{"compound": "wurtzite-type AlN with indium substituted on 4.17% and gadolinium on 4.17% of the cation sites", "system": "no applied stress, one SQS realization with cell contents Al44In2Gd2N48", "method": "r2SCAN+rVV10", "density [g/cm³]": 3.834, "effective polar phonon frequency normal to the c axis [cm-1]": 644, "effective polar phonon frequency for E ∥ c [cm-1]": 586}
{"compound": "a-In–Ga–Zn–O with cation ratio In:Ga:Zn = 1:2:1", "system": "O atom (bonded to 1 Ga and 3 Zn; 3.46 Å from the defect) at an O vacancy (charge 0; the missing O was bonded to 1 In, 2 Ga and 1 Zn; nearest metals In at 1.4 Å, Ga at 1.8 Å, Zn at 2.5 Å, Ga at 2.5 Å and Ga at 3.5 Å)", "method": "DFT-r2SCAN", "remark": "such values missed their lab check; a learned potential made the glass", "¹⁷O C_Q [MHz]": -2.15, "asymmetry ηQ of the quadrupole coupling tensor": 0.68}
{"compound": "(101)-oriented α-cristobalite SiO2 with a single-silanol surface concentration of 4.9 × 10¹⁴ cm⁻²", "system": "surface O atom (bonded to Si, and to La of the adsorbate; level with the adsorbate-free surface's top heavy atom) beside the adsorbed product of the step La-O-H* + HfCl4 → La-O-HfCl3* + HCl (earlier: LaCp3 binds at O-H and loses Cp as CpH, then H2O replaces the grafted group's Cp with OH, releasing CpH (twice)), coverage = 0.61/nm2", "method": "r2SCAN on r2SCAN+rVV10 geometries", "remark": "the product may have lower forms", "Bader atomic charge q(O) in the electronic ground state [e]": -1.52, "O Bader charge (core-hole state, incl. hole charge) [e]": -0.85}
{"compound": "missing oxygen atom in amorphous In-Ga-Zn oxide with In, Ga and Zn in the atomic ratio 4:2:3", "system": "structure 4, 168 atoms per cell, EF = EC, μ = ½E(O2)", "method": "HSE06 (relaxed in HSE06)", "remark": "a learned potential made the glass; not checked against measurements", "formation plus migration energy for long-range diffusion, from the lowest-energy site, charge state +2 [eV]": 3.26}
{"compound": "clean amorphous InGaZnO4 surface", "system": "surface Zn atom (bonded to 3 O, and to Cl of the adsorbate; 2.7 Å below the adsorbate-free surface's top heavy atom) beside intact adsorbed BCl3, coverage = 0.86/nm2", "method": "PBEsol ΔSCF on r2SCAN+rVV10 geometries", "remark": "its lab check passed, but had no case like this; one small patch, and a learned potential made the glass; partly dissociated, with a bond stretched by over 18%; at best metastable, as a reacted form is lower", "EB(Zn 2p3/2) − EB(substrate Zn 2p3/2) [eV]": 0.24}
{"compound": "bare Cu(111) surface", "system": "reaction C6H6 → C6H5* + H* (by C-H scission), lateral cell area: 0.88 nm²", "method": "r2SCAN+rVV10", "remark": "not checked against measurements", "energy of the adsorbed products relative to the separated reactants [eV]": 0.00}
{"compound": "HfO2 in the polar orthorhombic Pca2_1 structure doped with Sn at 3.12% of cation sites and containing uncompensated O vacancies at 1.56% of O sites", "system": "zero stress, single Hf31SnO63 SQS, homogeneous polarization switching via the tetragonal phase", "method": "r2SCAN+rVV10", "remark": "not checked against measurements", "barrier height for polarization switching [meV per formula unit]": 76.1, "reaction energy of polarization switching, E_final − E_initial, without dopant rearrangement [meV per formula unit]": 29.6, "Ps = ΔP/2 along the c axis [μC cm⁻²]": 49.9}
{"compound": "AlCl2 adsorbed on Mo(110)", "method": "rev-vdW-DF2", "remark": "this method missed its lab check; some starts fell apart, so it may be short-lived", "formation energy relative to Al(s), HCl(g) and H2(g) [eV]": -3.80}
{"compound": "hydroxylated m-ZrO2(-111) with 4.5 × 10¹⁴ bridging OH/cm²", "system": "H2O adsorbed on a full inhibitor layer of (dimethylamino)trimethylsilane (bound by SiMe3(NMe2) + H* → SiC3H9* + C2H7N; 3.0 per nm²), surface cell area 1.33 nm², p = 10 Pa", "method": "transition-state theory on r2SCAN+rVV10", "remark": "this method missed its lab check on layers' densities and losses", "log₁₀ of the equilibrium fractional surface coverage of the undissociated molecule at 250 °C, reactions excluded": -4.3}
{"compound": "bare Si(100), with buckled dimers (p(2×2))", "system": "Zr atom (bonded to 4 Cl, and to 2 Si of the surface) of intact adsorbed ZrCl4, coverage 0.85 per nm²", "method": "HSE06 ΔSCF on r2SCAN+rVV10 geometries", "remark": "not checked against measurements; partly dissociated, with a bond stretched by over 18%; at best metastable, as a reacted form is lower; less sure, as electrons probably drifted into a level that the hole pulls down; less sure for a transition metal in a compound", "Zr 3d5/2 CLS relative to Zr coordinated to 4 Cl in an isolated ZrCl4 molecule [eV]": -3.59}
{"compound": "HfO2", "space_group": "P21/c", "system": "baddeleyite structure, axes a < b < c, β = 100°, in uniaxial strain normal to (010), lateral lattice held", "method": "DFT-r2SCAN", "smallest Christoffel matrix eigenvalue ρv² over all directions at 7.5% tensile strain [GPa]": 33.8}
{"compound": "the gas-phase reaction TaH5 → TaH4 + H", "method": "a collision-limit estimate on PBE0-D3(BJ)", "remark": "not checked against measurements", "upper-limit estimate of log10(k∞ / s⁻¹) at T = 200 °C": -12.1, "upper-limit estimate of log10(k∞ / s⁻¹) at T = 300 °C": -7.1, "upper-limit estimate of log10(k∞ / s⁻¹) at T = 400 °C": -3.7}
{"compound": "gas-phase dissociative ionization e⁻ + Hdmae → dmae + H⁺ + 2 e⁻", "system": "parent molecule: 2-dimethylaminoethanol, dmae: 2-dimethylaminoethoxyl radical", "method": "ωB97M-V//ωB97X-D3(BJ)", "thermochemical onset at 0 K [eV]": 17.86}
{"compound": "reactant complex of the gas-phase reaction CH3C(O)OH + SiF(OSiH3)3 → HF + Si(OSiH3)3(OC(O)(CH3))", "system": "singlet; second reactant: a molecular model of a fluoride; surface modeled: silica", "method": "ωB97X-D3(BJ)", "S_rel (298 K, 1 bar, separated reactants as zero) [J/(mol K)]": -166.0, "sum of Hirshfeld charges on the atoms of the first reactant [e]": 0.08}
{"compound": "aqueous-phase [FeF2(H2O)4]+", "system": "octahedral, spin multiplicity 6", "method": "ωB97M-V/SMD//B3LYP-D4 with no outer waters", "HOMO energy [eV]": -11.803, "ε_LUMO (orbital may be diffuse) [eV]": -1.320, "continuum solvation energy [kJ/mol]": -416.7, "total dipole moment (COM origin) [D]": 15.43}
{"compound": "dissociative attachment process e + SiHClBrI → I + SiHClBr⁻ in the gas phase", "method": "CCSD(T)//ωB97X-D3(BJ)", "remark": "not checked against measurements", "thermochemical onset at 0 K [eV]": 0.60}